{"formula": "GeIn₂Te", "sg": "I-42d", "xc": "r2SCAN+rVV10 shifted to the HSE06 gap", "theoretical onset above band gap [eV]": 0.11, "onset of direct absorption at 10 per μm [eV]": 1.82, "direct absorption at 589 nm [per μm]": 34, "efficiency of an ideal solar cell 0.5 μm thick by direct absorption [%]": 13.4}
{"formula": "Au2Zn3Ga", "sg": "Pmc21", "xc": "r2SCAN", "interband ε2 (0.5 eV)": 195, "interband ε2 (0.75 eV)": 114, "interband ε2 (1 eV)": 64, "interband ε2 (1.25 eV)": 41, "interband ε2 (1.5 eV)": 31, "interband ε2 (2 eV)": 20}